1. Ir substituting for Al at the asymmetric 52.2° grain boundary (3 -4 0)/(2 -11 10) (Σ75) in CsCl-type IrAl, lowest arrangement found, 1.49 antisite atoms per nm²: r²SCAN (remark: not checked against measurements; a lower structure may exist) average ΔE_seg per antisite with respect to substitution in bulk IrAl (negative values favor segregation) -2.32 eV
2. methylated amorphous SiO2 (a model of SiOCH), with 2.8 Si-CH3 and 1.4 OH per nm², reaction [C7H5O2]* + Ru(tmm)(CO)3 → [C7H5O2]Ru(tmm)(CO)2* + CO (Ru(tmm)(CO)3 = tricarbonyl(trimethylenemethane)ruthenium) at a full inhibitor layer of benzoic acid (bound by PhCOOH + OH* → C7H5O2* + H2O; 0.7 per nm²), 1.45 nm² cell: HSE06-D3(BJ)//r2SCAN+rVV10 (remark: not checked against measurements; an unconfirmed saddle; one patch of a glass that a learned potential made; the slab may have a lower form) apparent barrier (transition state vs. separated reactants) 1.27 eV, activation energy from the adsorbed state 1.95 eV
3. amorphous multicomponent oxide with In, Ga and Zn cations in a mole ratio of 1:3:2, O atom (bonded to 1 In, 1 Ga and 2 Zn; 2.58 Å from the defect) at an O vacancy holding two H (charge 0; as two H on metals; the missing O was bonded to 1 Ga and 3 Zn; nearest metals Ga at 1.8 Å, Zn at 2.0 Å, Zn at 2.2 Å, Zn at 2.2 Å and Ga at 3.0 Å): LAK on r2SCAN geometries (remark: such values missed their lab check; a learned potential made the glass; the sign means little, as η is near 1) NQCC C_Q for ¹⁷O -3.13 MHz
4. c-Si, substitutional Mn impurity, charge 0, spin 3/2, about C3v symmetry, nucleus: Mn with 4 Si at 2.42 to 2.48 Å, part of the defect and with the most spin: r2SCAN on HSE06 geometries (remark: transition-metal guests' couplings missed their lab check; may be spin-contaminated; the orbital term is left out, and may be large) isotropic ⁵⁵Mn HFC a_iso 30.7 MHz, axial hyperfine constant b(⁵⁵Mn) (A∥ = A_iso + 2b) 15.2 MHz
5. amorphous TiO2 with 4.1 OH per nm², reaction MoCl5 → MoCl4* + Cl* (with one of the surface's O pulled off it and onto the Mo), 1.46 nm² cell: r2SCAN+rVV10 (remark: this method missed its lab check on barriers; a higher saddle may lie on the way; one patch of a glass that a learned potential made; other bonds change too) apparent barrier (transition state vs. separated reactants) -1.41 eV
6. amorphous InGaZnO4 cooled from the melt at 3 K/ps, Ga atom (bonded to 5 O; 3.64 Å from the defect) at an O vacancy (charge +2; the missing O was bonded to 2 In, 1 Ga and 1 Zn; nearest metals In at 2.3 Å, Zn at 2.4 Å, In at 2.4 Å, Ga at 2.7 Å and Zn at 3.2 Å): r²SCAN (remark: not checked against measurements; a learned potential made the glass; without the cell's charged background, about 0.2 eV higher per unit of positive charge; with the core hole its sign may differ) Ga 1s BE shift (initial state only) vs. mean Ga BE of the defect-free film 0.65 eV, initial-state gallium 1s core-electron binding energy minus that of the same atom without the defect 0.35 eV
7. gaseous PtMe2⁺, doublet, cation of: dimethylplatinum: ωB97X-D3(BJ) platinum–carbon distance (centre to ligand) 1.997 Å, C-Pt-C bond angle 102 deg
8. the reaction Ru(acac)2(CO)* → Ru(acac)2* + CO* on Ru(10-15), acac: acetylacetonate: harmonic transition-state theory on RPBE//rev-vdW-DF2 log10(k_1/s⁻¹), forward step, T = 200 °C 12.5, log10(k_1/s⁻¹), forward step, T = 300 °C 12.6, log10(k_1/s⁻¹), forward step, T = 400 °C 12.6, lg(k_rev/s⁻¹) at 300 °C, site-normalised, unit coverages 12.4
9. Al(N(CH3)2)2Cp adsorbed on Al-terminated Al3Ta(110): optB88-vdW//rev-vdW-DF2 (remark: the same calculation in rev-vdW-DF2 missed its lab check) formation energy relative to gas-phase Al(N(CH3)2)2Cp -3.08 eV, ΔE_f [Al(s), CH4(g), NH3(g), H2(g) reference] 5.84 eV
10. isolated Be⁰–I⁰ atom pair, energies in the center-of-mass system, collision at zero impact parameter, lowest state found: scalar-relativistic MP2 (remark: not checked against measurements) r_min at 1000 eV 0.3782 Å, r_min at 3000 eV 0.2352 Å
11. CH3C(CH)N on Si-terminated CoSi2(111): r2SCAN+rVV10//rev-vdW-DF2 (remark: the same calculation in rev-vdW-DF2 missed its lab check) E_form (ref. CH4(g), NH3(g), H2(g)) 3.02 eV
12. reaction of [AsO2(OH)2]⁻ with H4SiO4 in water to give [AsO2(H3SiO4)(OH)]⁻ and H2O, ligand, in any protonation state: silicate: r2SCAN-D4/SMD//B3LYP-D4 with 12 explicit outer waters (remark: not checked against measurements, and ωB97M-V/SMD's mean absolute error on binding constants is 1.8 log units) logarithm of the equilibrium constant (log_10 K) at 25 °C -2.9